DFT results

When an isolated neutral H–Al atom pair (lowest electronic state found, relative to the separated-atom limit) is calculated with scalar-relativistic r²SCAN (remark: not checked against measurements), the interatomic potential at 0.05 Å is 2740.9 eV, the interatomic potential at 0.07 Å is 1768.6 eV, the interatomic potential at 0.1 Å is 1072.2 eV, the interatomic potential at 0.125 Å is 761.8 eV, the interatomic potential at 0.15 Å is 563.8 eV and the interatomic potential at 0.2 Å is 335.3 eV.
We ran a collision-limit estimate on PBE0-D3(BJ) on the gas-phase reaction SF2 → SF + F (remark: not checked against measurements) and found that its log10 of the upper-bound first-order rate constant (s⁻¹) in the high-pressure limit at 200 °C is -23.6, its log10 of the upper-bound first-order rate constant (s⁻¹) in the high-pressure limit at 300 °C is -16.6 and its log10 of the upper-bound first-order rate constant (s⁻¹) in the high-pressure limit at 400 °C is -11.7.
We ran DD-r²SCAN on interstitial F in alpha-Al2O3 (R-3c) (in the lowest form on its migration path) (remark: a rival form or path lies close; not checked against measurements) and found that its minimum principal component of the elastic dipole tensor, charge state +1, Fermi level at the valence band maximum (positive for expansion) is 14.1 eV, its median eigenvalue of Pij for q = +1 and EF = Ev (positive = lattice expansion) is 22.4 eV and its maximum principal elastic dipole, charge +1, EF − E_VBM = 0 (positive for expansion) is 24.0 eV.
We ran ωB97M-V//ωB97X-D3(BJ) on the gas-phase DI channel e⁻ + YBr2 → 2e⁻ + YBr⁺ + Br (remark: not checked against measurements) and found that its thermochemical threshold Eth(0 K) is 10.73 eV.
We ran ωB97X-D3(BJ) on gaseous CrF4⁻ (quartet, anion of: chromium tetrafluoride) and found that its Hirshfeld atomic charge of Cr is 0.61 e, its Hirshfeld q_min(F) is -0.43 e, its most positive fluorine Hirshfeld atomic charge is -0.38 e, its Hirshfeld spin population on the Cr atom is 2.73, its minimum Hirshfeld atomic spin population ρs(F) is 0.06 and its maximum Hirshfeld atomic spin population for F is 0.08.
We ran ωB97X-D3(BJ) on gaseous IF2⁺ (singlet, cation of: iodine difluoride) and found that its Hirshfeld atomic charge of I is 1.08 e and its Hirshfeld partial charge on each fluorine atom is -0.04 e.
We ran r²SCAN-D4//ωB97X-D3(BJ) on the gas-phase ion-pair formation e⁻ + Pt(PF3) → Pt⁺ + PF3⁻ + e⁻ (remark: not checked against measurements; includes a large, rough spin-orbit shift) and found that its thermochemical threshold Eth(0 K) is 12.59 eV.
When ClF3 adsorbed on Ru(0001) bearing a monolayer H overlayer in fcc hollows (coverage 0.99 × 10¹⁴ cm⁻², molecular state) is calculated with r²SCAN+rVV10 (remark: at best metastable, as a reacted form is lower in r2SCAN+rVV10), the slab deformation energy is 0.02 eV, the adsorbate preparation energy is 0.18 eV, the interaction energy of the deformed adsorbate and surface is -0.70 eV, the Ec^nl contribution to E_ads is -0.25 eV, the change in zero-point energy upon adsorption is -0.02 eV and the maximum harmonic frequency of the adsorbate is 587 cm⁻¹.